Within HSE, v(Cu)⁰ in intermetallic TiIrCuAl in F4̄3m, no. 216 (32-atom cell, chemical potentials of the pure elements) (remark: doubtful: it includes the strain energy of another functional's geometry) is found to have an E_f of 0.5 eV.